Calculated properties

AsS$_2$ (P2$_1$), (21-2) slab, terminated by S (out of AsS$_2$), with S, a half layer of As$_4$S$_6$, S and As$_2$S$_2$ beneath, from the bulk band edges by hybrid DFT (HSE06) -> EA 3.99 eV
AgAl$_5$S$_8$ (F-43m), (100) slab, terminated by a half layer of Ag, with 2 S beneath, from the bulk band edges by hybrid DFT (HSE06) -> EA 3.55 eV
Ag$_2$Cr$_2$GeS$_6$ (C2/m), (010) slab, AgCr-terminated, with 2 S beneath, from the bulk band edges by hybrid DFT (HSE06) -> EA 4.19 eV
calcium hexafluoroplatinate (P-31c), (11-20) slab, F-terminated, with 2 F beneath, from the bulk band edges by DFT (r2SCAN) -> EA 4.99 eV
CdIn$_2$GeAs$_4$ (I-42m), (101) slab, terminated by a half layer of Cd, with As beneath, from the bulk band edges by r2SCAN+rVV10 -> EA 4.71 eV
Sr$_3$Fe$_2$O$_5$ (Immm), (011) slab, terminated by a half layer of Sr, with O, Sr and O beneath, from the bulk band edges by r2SCAN+U -> EA 1.55 eV
Pd(AsF6)2 (P-1), (01-2) surface, ending in 2 F over 4 F, from the bulk band edges by r2SCAN+rVV10 -> EA 7.48 eV
KNaNdNbO$_5$ (P4/nmm), (100) slab, terminated by 2 O, with KNaNdNbO beneath, from the bulk band edges by hybrid DFT (HSE06) (remark: 4f levels left out) -> EA 0.16 eV
zinc selenite (Pbca), (001) slab, O-terminated, with Zn beneath, from the bulk band edges by DFT (r2SCAN) -> EA 2.39 eV
Cu3TaTe3Se (R3m), (11-20) surface, ending in Te over half a plane of Cu and CuTaTeSe, from the bulk band edges by r2SCAN+rVV10 -> EA 3.27 eV
ordered Ge$_{0.25}$Si$_{0.75}$ (P-4m2), (100) slab, terminated by a half layer of Si, with GeSi beneath, from the bulk band edges by hybrid DFT (HSE06) -> EA 4.55 eV
Zn$_3$MnSe$_4$ (I-42m), (102) slab, Zn$_3$MnSe$_4$-terminated, with Zn$_3$MnSe$_4$ beneath, from the bulk band edges by hybrid DFT (HSE06) -> EA 3.77 eV
Y2CoRuO6 (P21/c), (010) surface, ending in 2 O over Y, from the bulk band edges by hybrid DFT (HSE06) -> EA 3.70 eV
Cs3AlO3 (P21/c), (100) surface, ending in Cs over O, from the bulk band edges by DFT (r2SCAN) -> EA -0.42 eV
YAgTeS (R-3m), (10-11) slab, Te-terminated, with Ag beneath, from the bulk band edges by r2SCAN+rVV10 -> EA 3.80 eV
ZnBeSe$_2$ (Pna2$_1$), (110) slab, Se-terminated, with Be beneath, from the bulk band edges by DFT (r2SCAN) -> EA 2.85 eV
anti-Ruddlesden–Popper Ca4As2O (I4/mmm), (001) surface, ending in Ca over As, from the bulk band edges by hybrid DFT (HSE06) -> EA 2.01 eV
Cs$_3$HgCl$_5$ (Pnma), (011) slab, Cl-terminated, with Cl and Hg beneath, from the bulk band edges by hybrid DFT (HSE06) -> EA 3.39 eV
In2Se3 (Cc), (010) surface, ending in In over Se, from the bulk band edges by r2SCAN+rVV10 -> EA 5.36 eV; vs experiment: In2Se3 (α): electron affinity 3.6 eV (nanostructure, 57 nm thick nanosheet)
Sr2GaAsSe5 (Cmc21), (010) surface, ending in half a plane of Se over Se, from the bulk band edges by hybrid DFT (HSE06) -> EA 4.28 eV
Na$_2$Ir(OH)$_6$ (P-1), (111) slab, terminated by 3 H, with 3 O beneath, from the bulk band edges by r2SCAN+rVV10 -> EA 2.70 eV
Co(VO)2(PO4)2 (P21/c), (001) surface, ending in O (out of O2P) over O, V, O, OP (out of O2P) and O, from the bulk band edges by r2SCAN+U -> EA 7.06 eV
CdGa$_4$P$_4$S (R3m), (11-20) slab, CdGa$_4$P$_4$S-terminated, with CdGa$_4$P$_4$S beneath, from the bulk band edges by hybrid DFT (HSE06) -> EA 3.41 eV
BaCo$_2$(PO$_4$)$_2$ (R-3), (0001) slab, terminated by a half layer of Ba, with O beneath, from the bulk band edges by hybrid DFT (HSE06) -> EA 0.80 eV
stannite silver zinc tin sulfide, (101) slab, Ag-terminated, with S beneath, from the bulk band edges by DFT (r2SCAN) -> EA 5.37 eV
Zn$_3$Mn$_3$O$_8$ (C2/m), (001) slab, terminated by a half layer of Mn, with Zn beneath, from the bulk band edges by hybrid DFT (HSE06) -> EA 2.96 eV
Cd$_3$Zn$_2$TeSe$_4$ (Imm2), (152) slab, Cd$_2$Se-terminated, with CdZn$_2$TeSe$_3$ beneath, from the bulk band edges by hybrid DFT (HSE06) -> EA 4.31 eV
ordered Hg$_{0.25}$Cd$_{0.75}$Te (P-43m), (100) slab, terminated by Hg (out of HgCd), with 2 Te beneath, from the bulk band edges by hybrid DFT (HSE06) -> EA 4.31 eV
sulvanite-type copper vanadium telluride (P-43m), (100) slab, terminated by a half layer of Cu, with 2 Te beneath, from the bulk band edges by r2SCAN+rVV10 -> EA 3.67 eV
manganese tetraphosphide (Cc), (001) slab, P-terminated, with P and Mn beneath, from the bulk band edges by hybrid DFT (HSE06) -> EA 4.11 eV
AlCrF$_6$ (R-3), (01-12) slab, F-terminated, with 2 F beneath, from the bulk band edges by hybrid DFT (HSE06) -> EA 5.43 eV
CsBi$_2$Br$_7$ (P-1), (010) slab, Br-terminated, with Br and Cs beneath, from the bulk band edges by r2SCAN+rVV10 -> EA 3.68 eV